Calculated properties

A boron-on-nitrogen antisite defect complexed with a boron-on-nitrogen antisite defect in h-BN (P6₃/mmc, #194) (experimental lattice parameters, q = -1, S = 1/2, approximately Cs symmetry) was studied in PBEsol on HSE06 geometries, where its net spin on all the B atoms equals 0.86 electrons and its net spin on all the N atoms equals 0.14 electrons.
Within BEEF-vdW on rev-vdW-DF2 geometries, an ordered monolayer of the thiol C11H25NS (R-SH → RS* + ½ H2, R = 11-aminoundecyl) on bare Pt(111) (3.75 molecules per nm², 1 per cell) (remark: not checked against measurements) is found to have a reaction energy per molecule (from the uncoated surface and the gas, negative if favourable) of -1.93 eV and a work function of the uncoated surface of 5.91 eV.
The reaction Si-O + H2 → Si-H + H-O of one molecule with one Si-O bond in Si₄O₅N₂ with an amorphous structure (product of attack on Si bonded to 2 O and 2 N at one representative 1.63 Å bond, displacing O bonded to 2 Si at 152° to that bond) was studied in r2SCAN+rVV10 (remark: a learned potential made the glass), where its distance from the attacked Si to the leaving O equals 3.07 Å, its distance from the attacked Si to the molecule's attacking H equals 1.44 Å, its distance from the molecule's attacking H to the transferred H equals 2.27 Å and its distance from the leaving O to the transferred H equals 0.97 Å.
the protonolysis reaction IrF₅I(g) + HI(g) → IrF₄I₂(g) + HF(g) was studied in PBE0-D3(BJ)//ωB97X-D3(BJ) (remark: the same calculation in ωB97M-V missed its lab check on activation energies; strong spin-orbit coupling is left out), where its transition-state enthalpy at 298 K (relative to the separated reactants, quartet path, step 2 of 2) equals -53.6 kJ/mol.
Within PBEsol ΔSCF on r2SCAN+rVV10 geometries, an I atom (bonded to Hf, and to Zr of the surface; accepting an H bond from O; one of 2 alike) of intact adsorbed HfI4 on hydroxylated m-ZrO₂(1̄11) slab with 4.5 bridge-bonded OH per nm² of surface (adsorbate coverage of 0.75 per nm²) (remark: its lab check passed, but had no case like this; a bond of the surface opens) is found to have a core-level I 3d5/2 binding energy (from the vacuum level of the adsorbate-free surface, calibrated to one measured line) of 624.06 eV.
Within r²SCAN, a missing calcium atom in fluorite CaF₂ (total spin moment of 0 μB in the 0 charge state and 1 μB in the -1 charge state) (remark: one vibration describes it poorly; such values missed their lab check) is found to have an effective phonon energy (charge 0, along the 0/-1 configuration coordinate) of 34 meV, a Huang Rhys factor (charge -1, from the geometry of charge 0) of 130 and an effective phonon energy (charge -1, along the 0/-1 configuration coordinate) of 30 meV.
the gallium antimonide GaSb (F4̄3m, #216) (sheared along [1̄1̄2] on (111), cell otherwise free to relax) was studied in r²SCAN, where its shear modulus (at small strain) equals 28.6 GPa.
Within HSE06 ΔSCF on r2SCAN geometries, a hafnium-for-aluminum substitution complexed with a silicon-for-aluminum substitution in alpha-Al₂O₃ (charge -2, atom: Hf with 6 O at 1.98 to 2.24 Å, part of the defect) (remark: such values missed their lab check, which had only other elements; the frozen core may make Hf's shifts 10 to 20% too large; less sure, as charge may have moved towards the hole) is found to have a core-level Hf 4f binding-energy shift (relative to Hf on Al's site at charge +1) of -3.00 eV.
NH₃ on Rh(111) with 2.5 Me-amd nm⁻² preadsorbed (1.57 nm² cell, Me-amd: N,N'-dimethylacetamidinate) was studied in optB88-vdW//rev-vdW-DF2 (remark: the same calculation in rev-vdW-DF2 missed its lab check on clean surfaces; the clean surface's cell may differ in width), where its change in adsorption energy from the clean surface (positive if weaker) equals 0.26 eV.
the aqueous equilibrium [CuI(H2O)3] + I⁻ ⇌ [CuI2(H2O)2]⁻ + H2O was studied in r2SCAN-D4/SMD//B3LYP-D4 with 12 explicit outer waters (remark: the same calculation in ωB97M-V/SMD missed its lab check; the method's mean absolute error on like measurements is 2.9 log units), where its log10 of the binding constant at 25 °C equals 2.4.
Within PBE0-D3(BJ)/SMD//B3LYP-D4, the breaking of the Si-O bond of Si(OH)₃-OH by acid hydrolysis with H₃O⁺ as the aqueous etchant (2 additional explicit H₂O, etchant at 1 mol L⁻¹, associative reaction path) (remark: this method missed its lab check; probably too high, as the hydronium must stay beside the bond) is found to have a Gibbs energy of the reactant complex relative to the separated reactants (25 °C) of 24.0 kJ/mol, a Gibbs energy of the first transition state relative to the separated reactants (Si-O forms, 25 °C) of 57.7 kJ/mol, a Gibbs energy of the intermediate relative to the separated reactants (adduct, 25 °C) of 54.7 kJ/mol, a Gibbs energy of the second transition state relative to the separated reactants (Si-O breaks and H transfer, 25 °C) of 57.8 kJ/mol and a Gibbs energy of the product complex relative to the separated reactants (25 °C) of 24.0 kJ/mol.
Within r2SCAN+rVV10, a Re adatom on Au(111) is found to have an energy change on exchange with a surface atom of -1.505 eV.
gaseous BOF2 (name: difluorooxoboron) was studied in binary-encounter-Bethe (BEB) theory on G0W0 levels//ωB97X-D3(BJ) (remark: not checked against measurements), where its electron-impact ionization rate coefficient (Maxwellian electrons, kT = 2 eV) equals 9.5e-18 m³/s, its electron-impact ionization rate coefficient (Maxwellian electrons, kT = 3 eV) equals 1.8e-16 m³/s, its electron-impact ionization rate coefficient (Maxwellian electrons, kT = 5 eV) equals 2.3e-15 m³/s and its electron-impact ionization rate coefficient (Maxwellian electrons, kT = 10 eV) equals 2e-14 m³/s.
Within CCSD(T)//ωB97X-D3(BJ), the gas-phase dissociative electron attachment e⁻ + PMe2(tBu) → PMe(tBu) + CH3⁻ (remark: not checked against measurements) is found to have a thermochemical threshold energy at 0 K of 3.06 eV.
Within LAK on r2SCAN geometries, an O atom (bonded to 2 In and 1 Ga; 3.41 Å from the defect) at an O vacancy holding two H (charge +2; as one H on metal and a hydroxyl; the missing O was bonded to 2 Ga; nearest metals Ga at 1.8 Å, Ga at 2.0 Å, Ga at 2.7 Å, In at 3.3 Å and In at 3.5 Å) in amorphous InGaO_x (In/Ga = 1/2) (remark: such values missed their lab check; a learned potential made the glass) is found to have a quadrupole coupling C_Q of ¹⁷O of 5.26 MHz.
An O atom (bonded to 3 Ga; 3.09 Å from the defect) at an O vacancy with one H 2.1 Å away (charge -1; as H on metal; the missing O was bonded to 2 In, 1 Ga and 1 Zn; the metals nearest to the vacant site are In at 1.3 Å, In at 2.1 Å, Ga at 2.3 Å, Zn at 2.7 Å and Ga at 3.4 Å) in amorphous InGaZnO₄ cooled from the melt at 3 K/ps was studied in r²SCAN (remark: not checked against measurements; a learned potential made the glass; metals trap two of the electrons, and in HSE06 such forms are almost never as stable as charge +1; without the cell's charged background, about 0.2 eV higher per unit of positive charge; with the core hole its sign may differ), where its initial-state O 1s binding-energy shift (relative to its element's mean in the defect-free film) equals 0.47 eV and its initial-state O 1s binding-energy shift (relative to the same atom without the defect) equals 0.35 eV.
ZrCl₄ at Al-terminated ZrAl₃(110) (D0₂₃ phase) was studied in rev-vdW-DF2 (remark: this method missed its lab check on binding energies), where its harmonic free energy of adsorption at 10 Pa (200 °C) equals -1.07 eV, its harmonic free energy of adsorption at 10 Pa (300 °C) equals -0.80 eV and its harmonic free energy of adsorption at 10 Pa (400 °C) equals -0.53 eV.
A nickel-for-gallium substitution in beta-Ga₂O₃ (C2/m, #12) (octahedrally coordinated Ga site, q = +1) was studied in GGA-PBEsol, where its on-site force constant of Ni (softest direction) equals 26.7 eV/Å², its on-site force constant of Ni (intermediate direction) equals 31.2 eV/Å² and its on-site force constant of Ni (stiffest direction) equals 31.3 eV/Å².
The ligand transfer F* + Ga(NMe2)3 → NMe2* + GaF(NMe2)2, which hands NMe2 to a top Zr atom (originally bonded to 6 F) on β-ZrF₄(100) surface (periodic surface cell, 1.54 nm² in area) was studied in rev-vdW-DF2//r2SCAN+rVV10 (remark: not checked against measurements), where its adsorption energy before reaction (negative if bound) equals -1.52 eV, its reaction energy (from the separated reactants to the separated products) equals -0.05 eV, its reaction energy (from the separated reactants to the adsorbed products, before desorption) equals -0.99 eV and its desorption energy of the gaseous product equals 0.94 eV.
Within GGA-PBEsol, Co (Fm3̄m, #225) (sheared along [112̄] on (111), cell otherwise free to relax) is found to have a magnetic moment (per 1-atom cell, at 0% shear strain) of 1.61 μB, a magnetic moment (per 1-atom cell, at 1.4% shear strain) of 1.61 μB, a magnetic moment (per 1-atom cell, at 3.5% shear strain) of 1.61 μB and a magnetic moment (per 1-atom cell, at 7% shear strain) of 1.62 μB.
Within RPBE//rev-vdW-DF2, the reaction MoH2(EtCp)2* → MoH2(cyclo[C(CHCH3)CHCHCHCH])(EtCp)* + H* on Mo(110) precovered with 9.1 NH per nm² (slab area 1.75 × 10⁻¹⁴ cm² per cell) (remark: the layer rearranges into a higher form than its reference, and a lower one may exist; an adsorbate's ring lies on the surface, and has nearly left its metal; the layer has a lower arrangement that the search missed; the reactant is unbound in this method, so this means little) is found to have an activation barrier from the adsorbed reactant of 0.73 eV.
The reaction O-SnI3* + H2O → O-SnI2(OH)* + HI (co-reactant's ligand exchange; following O-H* + SnI4 → O-SnI3* + HI; the grafted Sn is bonded to one O and one OH of the surface) on hydroxylated rutile SnO2(110), with 4.7 terminal OH and 4.7 bridging OH per nm² (simulation box cross-sectional area: 1.29 nm2) was studied in rev-vdW-DF2//r2SCAN+rVV10 (remark: not checked against measurements; sensitive to the slab's thickness), where its adsorption energy before reaction (negative if bound) equals -0.61 eV, its reaction energy (from the separated reactants to the separated products) equals 0.82 eV, its reaction energy (from the separated reactants to the separated products, at the best site found) equals 0.64 eV, its reaction energy (from the separated reactants to the adsorbed products, before desorption) equals 0.53 eV and its desorption energy of the gaseous product equals 0.28 eV.
Within ωB97M-V/SMD//B3LYP-D4 with 12 explicit outer waters, the aqueous equilibrium [Ir(H2O)6]³⁺ + C2H4NO2⁻ ⇌ [Ir(C2H4NO2)(H2O)4]²⁺ + 2 H2O (ligand, in any protonation state: glycinate) (remark: this method missed its lab check; the method's mean absolute error on like measurements is 2.5 log units) is found to have a log10 of the binding constant at 25 °C of 18.5 and a standard Gibbs energy of reaction at 25 °C of -105.9 kJ/mol.
Within optB88-vdW//rev-vdW-DF2, the reaction H2* + I* → HI* + H* on Mo/Si-terminated tetragonal MoSi2(110) (remark: not checked against measurements) is found to have a reaction energy (each species adsorbed separately) of 1.34 eV.